Calculated properties

Formula; Space group; Case; Method; Remark; ⁴³Ca Fermi contact coupling [MHz]; Anisotropic ⁴³Ca hyperfine constant b (A∥ = a + 2b) [MHz]
alpha-aluminium oxide; -; calcium incorporated on the aluminum sublattice complexed with yttrium incorporated on the aluminum sublattice, charge 0, spin 1/2, about C1 symmetry, nucleus: Ca with 6 O at 2.04 to 2.47 Å, part of the defect, 2.47 Å from the atom with the most spin; HSE06; the isotropic part lacks core polarization; 4.09; -0.68
monoclinic hafnium dioxide; P21/c, no. 14; calcium incorporated on the hafnium sublattice complexed with sulfur incorporated on the oxygen sublattice, charge +1, spin 1/2, on the O site with 3 Hf at a mean 2.08 Å, about C1 symmetry, nucleus: Ca with 6 O at 2.15 to 2.42 Å and 1 S at 2.68 Å, part of the defect, 2.68 Å from the atom with the most spin; PBEsol on HSE06 geometries; "this charge is never the stable one; the isotropic part lacks core polarization"; -0.44; -0.90
cubic yttrium(III) oxide; Ia-3, no. 206; calcium incorporated on the yttrium sublattice complexed with zirconium incorporated on the yttrium sublattice, charge +1, spin 1/2, on the Y site with 6 O at a mean 2.28 Å and the Y site with 6 O at a mean 2.28 Å, about C1 symmetry, nucleus: Ca with 6 O at 2.34 to 2.50 Å, part of the defect, 2.5 Å from the atom with the most spin; PBEsol on HSE06 geometries; the isotropic part lacks core polarization; 0.75; -0.32
wurtzite AlN; P63mc; Ca on Al's site next to Mg on Al's site, charge 0, spin 1, about Cs symmetry, nucleus: Ca with 4 N at 2.18 to 2.25 Å, part of the defect, 2.22 Å from the atom with the most spin; r²SCAN on HSE06 geometries; "the ground state is unsure; the isotropic part lacks core polarization"; -16.1; -3.38